[HSE06] ordered SnSe0.5S0.5 [Pmc2_1]: computed band gap = 0.89 eV